{"formula": "Mg5ZnS2Te4", "sg": "No. 156", "case": "+1.2% biaxial strain parallel to (0001)", "xc": "HSE06", "remark": "without LO-TO splitting", "highest phonon wavenumber at q = 0 (without LO–TO splitting) [1/cm]": 371}
{"formula": "AlPSnS", "sg": "No. 156", "xc": "r2SCAN+D3(BJ)", "wavenumber of the lowest-lying optical phonon at the Brillouin zone centre (negative if imaginary) [1/cm]": 73.66}
{"formula": "Ca2SnSeS2", "sg": "No. 5", "xc": "PBEsol", "mean atomic volume [Å³ per atom]": 24.0}
{"formula": "YZr2Rh3", "sg": "P4/mmm", "xc": "r2SCAN+SOC", "mean atomic volume [Å³ per atom]": 18.6}
{"formula": "Bi3SbTe4Br4", "sg": "Cm", "xc": "r2SCAN+D4", "remark": "doubtful: it includes the strain energy of another functional's geometry", "E_f [eV per atom]": -0.58}
{"formula": "Y2ScInN4", "sg": "No. 139", "xc": "PET-OMAD-S (machine-learned potential)", "c44 [GPa]": 112.5, "VRH Poisson's ratio": 0.228, "speed of sound (longitudinal, polycrystalline) [km/s]": 7.034, "transverse acoustic velocity vT in polycrystalline form [km/s]": 4.178, "Debye temperature ΘD from the average sound velocity [K]": 583.0}
{"formula": "ZrTiAl6", "sg": "No. 187", "xc": "PBEsol", "remark": "without LO-TO splitting", "highest phonon wavenumber at q = 0 (without LO–TO splitting) [1/cm]": 360}
{"formula": "Cd2HgSe3", "sg": "Imm2", "xc": "Stillinger-Weber (force field)", "mean atomic volume [Å³ per atom]": 27.8}
{"formula": "CdHg4Zn3Te8", "sg": "No. 160", "xc": "PBEsol", "wavenumber of the lowest-lying optical phonon at the Brillouin zone centre (negative if imaginary) [1/cm]": 13.70, "mean phonon thermal conductivity κph at a temperature of 300 K [W/(m K)]": 1.557, "lattice thermal conductivity perpendicular to the c axis at room temperature [W/(m K)]": 1.673, "lattice thermal conductivity parallel to c (300 K) [W/(m K)]": 1.325, "average lattice thermal conductivity of the isotopically pure crystal at room temperature [W/(m K)]": 1.570}
{"formula": "Tl2HSCl", "sg": "No. 99", "xc": "HSE06", "mean atomic volume [Å³ per atom]": 26.7}
{"formula": "YGaAl2", "sg": "No. 123", "xc": "HSE06", "bulk modulus B [GPa]": 76}
{"formula": "Ti8CuRuRh2", "sg": "No. 139", "xc": "SOGGA11", "density of electronic states g(E) within roughly 0.4 eV on either side of the Fermi level [states/eV per atom]": 0.834}
{"formula": "ScCu2NiB", "sg": "P4/mmm", "xc": "PBEsol", "remark": "without LO-TO splitting", "highest phonon wavenumber at q = 0 (without LO–TO splitting) [1/cm]": 649}
{"formula": "LaCo2Al", "sg": "No. 166", "case": "at the lattice parameters of LaPd2Al", "xc": "AM05+SOC", "density of electronic states g(E) within roughly 0.2 eV on either side of the Fermi level [states/eV per atom]": 1.313, "largest single-site spin moment (m_max) [μ_B]": 0.913, "maximum absolute m_orb over all atomic sites [μ_B]": 0.057}
{"formula": "CuAuSn", "sg": "No. 139", "case": "uniaxial [110] strain of +4.5%", "xc": "MS0", "mean atomic volume [Å³ per atom]": 17.7}
{"formula": "HfPd2", "sg": "No. 69", "xc": "PBEsol", "mean atomic volume [Å³ per atom]": 16.5}
{"formula": "HfTaV", "sg": "No. 74", "xc": "PBEsol+DMFT", "largest paramagnetic-state d-shell local moment at long times [μ_B]": 0.636, "max. d-shell μ_inst [μ_B]": 1.975, "mass enhancement factor": 1.283}
{"formula": "Ca2RhAl3", "sg": "No. 166", "xc": "rev-vdW-DF2", "E_f [eV per atom]": -0.52}
{"formula": "MoWO5", "sg": "Amm2", "xc": "HSE06", "Debye temperature ΘD from the average sound velocity [K]": 543.5}
{"formula": "Ta2AgBr12", "sg": "P-1", "xc": "HSE06+D3(BJ)", "density of electronic states g(E) within roughly 0.4 eV on either side of the Fermi level [states/eV per atom]": 0.198}
{"formula": "Hf2N2S", "sg": "No. 71", "xc": "r2SCAN", "E_f [eV per atom]": -2.04}
{"formula": "CuBaF3", "sg": "Pm-3m", "xc": "MS2", "density of electronic states g(E) within roughly 0.2 eV on either side of the Fermi level [states/eV per atom]": 0.208}
{"formula": "K2MgTe2", "sg": "No. 72", "case": "at the lattice parameters of K2CdTe2", "xc": "r2SCAN", "wavenumber of the lowest-lying optical phonon at the Brillouin zone centre (negative if imaginary) [1/cm]": 45.03, "average high-frequency dielectric constant": 3.906, "directionally averaged long-wavelength refractive index": 1.976}
{"formula": "NaLuRuH6", "sg": "No. 216", "case": "shear strain of +4.5% between the [110] and [001] directions", "xc": "HISS+SOC", "computed minimum vertical band gap [eV]": 4.727}
{"formula": "AcHgO6I", "sg": "No. 149", "case": "-1.5% biaxial strain parallel to (0001)", "xc": "r2SCAN+D3(BJ)", "mean atomic volume [Å³ per atom]": 15.4}
{"formula": "Lu5YO9", "sg": "P31m", "xc": "r2SCAN", "computed minimum vertical band gap [eV]": 4.638}
{"formula": "Zr3TaC2N2", "sg": "R-3m", "case": "+3% biaxial strain in the (0001) plane, other dimensions held", "xc": "PBEsol", "remark": "without LO-TO splitting", "highest phonon wavenumber at q = 0 (without LO–TO splitting) [1/cm]": 614}
{"formula": "Ca2CdSeO6", "sg": "R-3", "xc": "PBEsol", "conduction-band effective mass [m₀]": 0.50}
{"formula": "Nb2P3", "sg": "No. 187", "xc": "MACE-MPA-0 (machine-learned potential)", "mean atomic volume [Å³ per atom]": 16.4}
{"formula": "Sc2WC2", "sg": "No. 15", "xc": "r2SCAN", "electron-phonon coupling constant λ": 0.343, "mean free path of electrons at room temperature [nm]": 6.216}
{"formula": "Ti2VC2", "sg": "R-3m", "xc": "PBEsol", "remark": "without LO-TO splitting", "highest phonon wavenumber at q = 0 (without LO–TO splitting) [1/cm]": 683}
{"formula": "La3As2Te", "sg": "No. 71", "xc": "HSE06", "computed VBM–CBM gap [eV]": 0.00}